r2SCAN+rVV10 predicts that C13H16N4OS in P-1, #2 has a nearest neighbours (H–O) of 1.00 Å, a nearest neighbours (H–N) of 1.03 Å, a nearest neighbours (C–H) of 1.08 Å, a nearest neighbours (C–N) of 1.31 Å, a nearest neighbours (C–O) of 1.34 Å and a nearest neighbours (C–C) of 1.38 Å.

r2SCAN meta-GGA predicts that MnRuRhSi in F-43m, #216 has a nearest neighbours (Mn–Rh) of 2.56 Å, a nearest neighbours (Mn–Ru) of 2.56 Å and a nearest neighbours (Ru–Si) of 2.56 Å.